## Ti₂Ga(001) in Cmcm, 6.8 Å thin film
DFT (LDA) results
calculated band gap: 0.00 eV

## Ca₄PtAu in C2/c
vdW-DF3-opt2 results
calculated band gap: 0.00 eV

## Hg₄Zn₂Se₃Te₃ in Cm
hybrid DFT (HSE06) results
calculated band gap: 0.00 eV

## Ni3GeSi in P-6m2, (11-20) surface, 7.6 Å film
vdW-DF results
calculated band gap: 0.00 eV

## Nb₃W₂Mo₄(101̄0) in P3̄m1, 11.7 Å thin film
hybrid DFT (HSE06) results
calculated band gap: 0.00 eV

## In₃Al₂PAs₄(100) in Imm2, 4.1 Å thin film
hybrid DFT (HSE06) results
calculated band gap: 2.32 eV

## Ir₄Al, (100) slab, ~9 Å thick ({310} of the parent cubic lattice)
DFT (PBEsol) results
calculated band gap: 0.00 eV

## K2NiF4-type Ca₂GeO₄ in I4/mmm
hybrid DFT (HSE06) results
calculated band gap: 5.11 eV

## Sc₂TiRu₃Si₃(010) in Amm2, 5.8 Å thin film
DFT (r2SCAN) results
calculated band gap: 0.00 eV

## Fe₃CoNi(110) in P4mm, 5.2 Å thin film
HISS results
calculated band gap: 0.00 eV

## Zr₂N in P3̄m1
DFT (r2SCAN) results
calculated band gap: 0.00 eV

## Sc₄IrCu₂Al(101̄0) in R3̄m, 5.3 Å thin film
HISS results
calculated band gap: 0.00 eV

## YTi2Ga2 in I4/mmm, (100) surface, 6.0 Å film
hybrid DFT (HSE06) results
calculated band gap: 0.00 eV

## Ca8Mg2Rh in C2/m, (001) surface, 13.4 Å film
DFT (LDA) results
calculated band gap: 0.00 eV

## PbF₃ in Fm3̄m
hybrid DFT (HSE06) results
calculated band gap: 3.49 eV

## Be3ZnTe3S in R3m
hybrid DFT (HSE06) results
calculated band gap: 2.56 eV